Na2GeTeO6 (R-3)
functional: r2SCAN
hole effective mass m_h* harmonically averaged over directions: 2.250 m₀

ordered Hf0.5Zr0.25Ti0.25N (Pmm2, #25)
functional: r2SCAN
mean density of states in a window of roughly ±0.2 eV centred on E_F: 0.340 states/eV per atom

Gd3Te2Se (P-3m1, #164)
functional: r2SCAN
remark: not the ground state
E_form: -1.68 eV per atom

Mg2LaZn2 (I4/mmm), -2% biaxial strain in the (110) plane
functional: vdW-DF2
remark: doubtful: the differences between the cells may be largely numerical noise or rounding
lowest zone-center optical phonon frequency (negative if imaginary): 97.21 cm-1

ordered MgS0.6Se0.4 (I-4m2, #119)
functional: r²SCAN+D3(BJ)
calculated VBM–CBM gap: 3.57 eV

TaTi2Si2 (P4/mbm, #127)
functional: PBEsol
mean density of states in a window of roughly ±0.2 eV centred on E_F: 0.435 states/eV per atom
Voigt–Reuss–Hill shear modulus: 121.2 GPa
E_Hill: 296.0 GPa
c11: 376.0 GPa
c12: 97.70 GPa
c13: 107.7 GPa

orthorhombic ZnSiN2, -0.5% biaxial strain in the (001) plane
functional: HSE06
calculated direct band gap: 5.232 eV

CdGaAsS (R3m)
functional: HISS
calculated direct band gap: 1.881 eV
hole effective mass m_h* harmonically averaged over directions: 0.194 m₀

MoBaPO6 (P312, #149)
functional: PBEsol+U+SOC
remark: not the ground state
calculated VBM–CBM gap: 2.07 eV

HgSnBaO2Cl2 (Cm, #8)
functional: r2SCAN
ε_s: 18.9

Al5Ni2Ru3 (P4/mmm, #123)
functional: HSE06
calculated VBM–CBM gap: 0.00 eV

Sr2KO6I (R-3, #148), +0.75% biaxial strain in the (11-20) plane
functional: PBEsol
lowest zone-center optical phonon frequency (negative if imaginary): 93.69 cm-1
average ε_∞: 3.310
orientationally averaged refractive index in the long-wavelength limit: 1.819

SnIn2Sr3Ge (Imm2, #44)
functional: PBEsol
lowest zone-center optical phonon frequency (negative if imaginary): 38.52 cm-1

FeB-type TiSi, +1.6% biaxial strain in the (100) plane
functional: SCAN
volume per atom: 15.0 Å³/atom

Cd4BeTe5 (I-4, #82), at 2 GPa
functional: r2SCAN
lowest zone-center optical phonon frequency (negative if imaginary): 43.17 cm-1
average ε_∞: 7.458
orientationally averaged refractive index in the long-wavelength limit: 2.731

ordered LiIn0.5Ga0.5Se2 (I-4, #82)
functional: r2SCAN
calculated VBM–CBM gap: 2.39 eV

ordered BeZnSe1.5S0.5 (Cm, #8)
functional: r2SCAN
volume per atom: 19.0 Å³/atom

Pb3Sn2Se4Te (R3m)
functional: LDA
remark: doubtful: it includes the strain energy of another functional's geometry
E_form: -0.43 eV per atom

HfSnO3 (P2_1/m, #11)
functional: r2SCAN
hole effective mass m_h* harmonically averaged over directions: 1.101 m₀

NbTaHfC3 (I4mm, #107)
functional: PBEsol+DMFT
long-time d-shell moment in the paramagnet (maximum over sites): 0.000 μ_B
largest instantaneous d-shell moment m_inst: 1.651 μ_B
ratio of the quasiparticle effective mass to the band mass: 1.026

AuS2Br (C222_1, #20)
functional: PBEsol
calculated direct band gap: 1.053 eV

SnCoMnTi (F-43m, #216)
functional: PET-OMat-S (machine-learned potential)
E_form: -0.27 eV per atom

Zr2HfC (Cmmm, #65)
functional: LDA
mean density of states in a window of roughly ±0.2 eV centred on E_F: 0.600 states/eV per atom
average v_F: 3.949 10⁵ m/s

BaGeAs2O8 (C2/m, #12), -2% biaxial strain in the (001) plane
functional: evGW@r²SCAN
calculated direct band gap: 6.965 eV

LiTl2GaF6 (P-3m1)
functional: PBEsol
volume per atom: 15.1 Å³/atom

Zn4CuRuLa2 (Amm2, #38)
functional: vdW-DF-cx
mean density of states in a window of roughly ±0.2 eV centred on E_F: 0.551 states/eV per atom

PdPtLa2P2 (P-6m2, #187), +1% biaxial strain in the (0001) plane
functional: HSE06
remark: without LO-TO splitting
ω_max(Γ): 265 cm-1

KGaSSe (R3m)
functional: r²SCAN+D3(BJ)
lowest zone-center optical phonon frequency (negative if imaginary): 42.81 cm-1

GeAs4STe6 (P-3m1, #164)
functional: r2SCAN
calculated direct band gap: 0.452 eV

InNaK2I4 (P2/m, #10), +0.75% uniaxial strain along [010]
functional: r²SCAN+rVV10
energy relative to the unstrained structure: 0.087 meV per atom
uniaxial stress σ (positive in tension): 0.092 GPa

LuO2 (P-1), on the lattice of LaO2
functional: PBEsol
remark: doubtful: a control may not isolate what it is meant to, or may not be quite as described
mean density of states in a window of roughly ±0.2 eV centred on E_F: 0.477 states/eV per atom

CuLa2Ba (P4mm, #99)
functional: PBEsol
c13: 14.95 GPa
c33: 41.58 GPa
c44: 15.26 GPa
orientationally averaged unscreened plasma frequency: 3.570 eV
unscreened plasma energy in the basal plane: 3.572 eV
ħω_p,c: 3.565 eV